Simulation summary

Compound & Space group & System & Method & Remark & Result \\
\hline
OsCl$_{4}$ & Cmmm & - & DFT-LDA & - & max. atomic spin moment m$_{s}$ 1.185 Bohr magnetons \\
MgV$_{4}$S$_{8}$ & F$\bar{4}$3m & (001) facet, 9.7 Å film & DFT-LDA & - & WF 5.54 eV \\
K$_{3}$Pt$_{2}$O$_{4}$ & Cmcm & neutral Pt-site vacancy ($\mathrm{V_{Pt}}$) (site 2 of 2), 36-atom cell & r²SCAN & - & mean radial displacement of the defect's first coordination shell (positive outward) 0.327 Å; max. displacement of host atoms 0.355 Å \\
LuPb$_{2}$ & I4/mmm & (100) facet, 7.7 Å film & r²SCAN+SOC & - & surface energy σ 0.76 J/m² \\
KFeAs & P4/nmm & - & r²SCAN & - & D(E) averaged from about 0.2 eV below to about 0.2 eV above E$_{F}$ 0.595 states/eV per atom; spin polarisation of the electronic states near the Fermi level -6.11 %; max. atomic spin moment m$_{s}$ 2.062 Bohr magnetons \\
Ba$_{3}$Zn$_{4}$Ge$_{2}$ & C2/m & neutral Ge-site vacancy ($\mathrm{V_{Ge}}$), 27-atom cell, from the pure elements & HSE & doubtful: it includes the strain energy of another functional's geometry & E$_{f}$ 1.88 eV \\
ZrTa$_{3}$C$_{4}$ & R$\bar{3}$m & neutral Ta-site vacancy ($\mathrm{V_{Ta}}$) (site 1 of 2), 32-atom cell, from the pure elements & SCAN+rVV10 & doubtful: it includes the strain energy of another functional's geometry & E$_{f}$ 5.34 eV \\
HfSn$_{2}$GeO$_{8}$ & Cmmm & (010) facet, 10.0 Å film & GGA-PBEsol & - & valence band maximum below the vacuum level 7.16 eV \\
ZrTe$_{3}$ & P2$_{1}$/m & - & rev-vdW-DF2 & - & D(E) averaged from about 0.4 eV below to about 0.4 eV above E$_{F}$ 0.356 states/eV per atom \\
Ti$_{3}$Ta$_{2}$NbRu$_{6}$ & P$\bar{3}$m1 & Zr replacing Ta ($\mathrm{Zr_{Ta}}$), 1 in 8 & DFT-LDA & - & D(E) averaged from about 0.4 eV below to about 0.4 eV above E$_{F}$ 1.050 states/eV per atom \\
RuIrCo$_{4}$ & Amm2 & (010) facet, 3.9 Å film & SevenNet-0 (machine-learned potential) & - & surface energy σ 2.69 J/m² \\
AlSBr & C2/m & Ge substituting for Al, 1 in 12 & DFT-LDA & - & calculated maximum gap around the Fermi energy 1.408 eV; calculated occupied-unoccupied gap 0.064 eV \\
Zr$_{2}$ZnPd$_{8}$Ag & I4mm & far pair & r²SCAN & doubtful: the result may have an error that comes from the set-up or the analysis & pair association energy (negative favors association) -0.778 eV \\
DyWB$_{4}$ & Pbam & (010) facet, 5.8 Å film & GGA-PBEsol & - & D(E) averaged from about 0.2 eV below to about 0.2 eV above E$_{F}$ 1.182 states/eV per atom; spin polarisation of the electronic states near the Fermi level -60.99 %; max. atomic spin moment m$_{s}$ 4.747 Bohr magnetons \\
ordered Ag$_{2}$Si$_{0.5}$Ge$_{0.5}$SeTe$_{2}$ & Cm & - & GGA-PBEsol & - & heat of formation -0.06 eV atom⁻¹ \\
LaAu6Si2 & P4/mmm & - & vdW-DF-C09 & - & D(E) averaged from about 0.4 eV below to about 0.4 eV above E$_{F}$ 0.351 states/eV per atom \\
CdGa$_{2}$SnO$_{6}$ & C2/c & Bi replacing Sn ($\mathrm{Bi_{Sn}}$), 1 in 4 & PET-OMat-S (machine-learned potential) & - & substitution energy E$_{sub}$ 2.24 eV \\
Cs$_{5}$CuSb$_{2}$ & R$\bar{3}$m & - & MACE-MPA-0+D3(BJ) (machine-learned potential) & - & volume per atom 42.8 Å³ per atom \\
Mn$_{2}$Pd$_{3}$Ag$_{5}$Au & Cm & - & HSE & doubtful: it includes the strain energy of another functional's geometry & heat of formation -0.22 eV atom⁻¹ \\
ordered InSbSe$_{1.5}$Te$_{1.5}$ & P1 & sheet, 1 layer & r²SCAN+D3(BJ) & doubtful & WF 5.44 eV \\
TiPd$_{2}$Au$_{4}$ & C2/m & Mo replacing Ti ($\mathrm{Mo_{Ti}}$), 1 in 4 & r²SCAN & - & D(E) averaged from about 0.4 eV below to about 0.4 eV above E$_{F}$ 0.457 states/eV per atom \\
RhCo$_{4}$ & R$\bar{3}$m & - & GGA-PBEsol & - & C13 127.3 GPa; C33 452.3 GPa; C44 100.3 GPa; max. atomic spin moment m$_{s}$ 1.778 Bohr magnetons; VRH Poisson's ratio 0.287; longitudinal sound speed in the polycrystalline material 6.282 km/s \\
La$_{2}$Zn$_{3}$Ga$_{2}$ & C2/m & - & GGA-PBEsol & - & D(E) averaged from about 0.4 eV below to about 0.4 eV above E$_{F}$ 0.609 states/eV per atom; Voigt–Reuss–Hill shear modulus 30.56 GPa; Young's modulus E in the Hill approximation 79.36 GPa; VRH Poisson's ratio 0.298; longitudinal sound speed in the polycrystalline material 3.889 km/s; v$_{t}$ (polycrystal) 2.084 km/s \\
CsPH & P1 & neutral H-site vacancy ($\mathrm{V_{H}}$) (3-fold site), 36-atom cell, from the pure elements & vdW-DF-cx & doubtful: it includes the strain energy of another functional's geometry & E$_{f}$ 0.69 eV \\
SrCa$_{2}$Pt$_{9}$ & C2/m & - & HSE & - & D(E) averaged from about 0.4 eV below to about 0.4 eV above E$_{F}$ 0.426 states/eV per atom \\
Sr$_{2}$Ir$_{3}$Rh & R$\bar{3}$m & Eu replacing Sr ($\mathrm{Eu_{Sr}}$), 1 in 8 & HSE & - & substitution energy E$_{sub}$ -0.59 eV \\
Ag$_{5}$Cu & P$\bar{3}$m1 & (10$\bar{1}$0) facet, 12.3 Å film & GGA-PBEsol & - & WF 4.42 eV \\
L21 Zr$_{2}$TiAl & - & - & HSE & - & D(E) averaged from about 0.2 eV below to about 0.2 eV above E$_{F}$ 0.552 states/eV per atom; spin polarisation of the electronic states near the Fermi level -42.59 %; max. atomic spin moment m$_{s}$ 1.875 Bohr magnetons \\
TaPdTe$_{5}$ & Cmcm & sheet, 1 layer & DFT-LDA & - & D(E) averaged from about 0.2 eV below to about 0.2 eV above E$_{F}$ 0.353 states/eV per atom \\
ordered Mg$_{1.5}$Zn$_{1.5}$PdAu$_{2}$ & Imm2 & - & SevenNet-0 (machine-learned potential) & doubtful: it relaxed to a cell whose proportions differ from the given one's by over 8% & volume per atom 16.4 Å³ per atom \\
AgAu$_{2}$VSe$_{4}$ & P$\bar{4}$2m & - & SCAN+rVV10 & - & volume per atom 26.1 Å³ per atom \\
Hf$_{3}$N & R$\bar{3}$c & Zr replacing Hf ($\mathrm{Zr_{Hf}}$), 1 in 24 & optB88-vdW & - & D(E) averaged from about 0.4 eV below to about 0.4 eV above E$_{F}$ 0.672 states/eV per atom \\